Computed values

LDA on r2SCAN+rVV10 geometries run on a free-standing (001) film of 10 cation layers cut from rutile (P42/mnm) TiO2, 2×2 cell, with 2 × (O replaced by 2 Cl) on each face per 84 Å² cell (remark: not checked against measurements; these methods wrongly put other TiO2 phases below rutile) finished: ΔEf with respect to the bulk rutile (P42/mnm) phase and free HCl and H2O at 0 K = 235.8 meV per cation